Computed values

According to SevenNet-0 (machine-learned potential), InGa4N2As3 (space group R3m, No. 160) has an elastic constant C11 of 68.77 GPa, an elastic constant C12 of 73.84 GPa, an elastic constant C13 of 45.96 GPa, an elastic constant C33 of 117.3 GPa and an elastic constant C44 of 22.24 GPa.
According to PBEsol, Lu2GeTe (space group I-42d) has an elastic constant C11 of 41.27 GPa, an elastic constant C12 of 46.10 GPa, an elastic constant C13 of 42.98 GPa, an elastic constant C33 of 55.30 GPa and an elastic constant C44 of 2.57 GPa.
At the SevenNet-l3i5 (machine-learned potential) level, Zr3Rh2PdIn3 (space group P-62m, No. 189) shows an elastic constant C11 of 123.0 GPa, an elastic constant C12 of 197.2 GPa, an elastic constant C13 of 119.3 GPa, an elastic constant C33 of 128.6 GPa, an elastic constant C44 of 31.28 GPa and a max. Γ phonon freq. (computed cell) of 198.7 cm^-1.
According to PET-OMAD-S (machine-learned potential), LaC8 (space group P6/mmm, No. 191) has an elastic constant C11 of 656.0 GPa, an elastic constant C12 of 109.1 GPa, an elastic constant C13 of 40.22 GPa, an elastic constant C33 of 116.1 GPa and an elastic constant C44 of -16.02 GPa.
According to EAM (force field), Zr2PdAl2 (space group P4/mbm, No. 127) (remark: doubtful: the cell is unstable against strain in DFT) has an elastic constant C11 of -117.9 GPa, an elastic constant C12 of 327.1 GPa, an elastic constant C13 of 100.6 GPa, an elastic constant C33 of 116.0 GPa and an elastic constant C44 of 29.79 GPa.
According to PET-OMAD-S (machine-learned potential), La3In2Ga (space group P-3m1, No. 164) has an elastic constant C11 of 75.23 GPa, an elastic constant C12 of 50.45 GPa, an elastic constant C13 of 31.35 GPa, an elastic constant C33 of 94.30 GPa and an elastic constant C44 of 3.98 GPa.
At the PBEsol level, Pb2Ta15O32 (space group R-3, No. 148) (remark: doubtful: the cell is unstable against strain in DFT) shows an elastic constant C11 of 214.3 GPa, an elastic constant C12 of 58.49 GPa, an elastic constant C13 of 74.92 GPa, an elastic constant C33 of 154.8 GPa and an elastic constant C44 of -118.0 GPa.
At the PBEsol level, Fe4Pd5 (space group I4/mmm, No. 139) (remark: doubtful: the cell is unstable against strain in DFT) shows an elastic constant C11 of 164.4 GPa, an elastic constant C12 of 253.6 GPa, an elastic constant C13 of 169.4 GPa, an elastic constant C33 of 227.8 GPa and an elastic constant C44 of 77.07 GPa.
According to PET-OMat-S (machine-learned potential), RhPt2Zn3 (space group P4/mmm) has an elastic constant C11 of 181.1 GPa, an elastic constant C12 of 181.8 GPa, an elastic constant C13 of 148.9 GPa, an elastic constant C33 of 223.2 GPa and an elastic constant C44 of 87.82 GPa.
According to PBEsol, Zr4NbZn5 (space group P4/mmm) (remark: doubtful: the cell is unstable against strain in DFT) has an elastic constant C11 of 105.4 GPa, an elastic constant C12 of 154.6 GPa, an elastic constant C13 of 110.2 GPa, an elastic constant C33 of 149.2 GPa and an elastic constant C44 of 66.89 GPa.
At the PET-OMat-S+D3(BJ) (machine-learned potential) level, Rb2LiIrH6 (space group P-3m1, No. 164) shows an elastic constant C11 of 36.85 GPa, an elastic constant C12 of 9.95 GPa, an elastic constant C13 of -8.29 GPa, an elastic constant C33 of 50.66 GPa and an elastic constant C44 of -0.53 GPa.
According to MACE-MPA-0 (machine-learned potential), Zr2PdZn2 (space group P4/mbm, No. 127) (remark: doubtful: it relaxed to a cell whose proportions differ from the given one's by over 8%) has an elastic constant C11 of -41.83 GPa, an elastic constant C12 of 280.8 GPa, an elastic constant C13 of 95.10 GPa, an elastic constant C33 of 140.0 GPa and an elastic constant C44 of 57.05 GPa.
At the SevenNet-0 (machine-learned potential) level, Zr6AlO (space group R-3, No. 148) shows an elastic constant C11 of 89.64 GPa, an elastic constant C12 of 58.81 GPa, an elastic constant C13 of 44.74 GPa, an elastic constant C33 of 111.6 GPa and an elastic constant C44 of -21.07 GPa.
According to SevenNet-0 (machine-learned potential), V2MoCr (space group P4/mmm, No. 123) has an elastic constant C11 of 321.1 GPa, an elastic constant C12 of 205.8 GPa, an elastic constant C13 of 200.6 GPa, an elastic constant C33 of 297.9 GPa and an elastic constant C44 of -50.74 GPa.
At the MACE-MPA-0+D3(BJ) (machine-learned potential) level, AlSnO3 (space group P-31m) shows an elastic constant C11 of 208.7 GPa, an elastic constant C12 of 87.38 GPa, an elastic constant C13 of 53.33 GPa, an elastic constant C33 of 135.3 GPa and an elastic constant C44 of -5.08 GPa.
According to AM05, Cs2LiAlH6 (space group Fm-3m) has an elastic constant C11 of 24.59 GPa, an elastic constant C12 of 25.34 GPa and an elastic constant C44 of 28.37 GPa.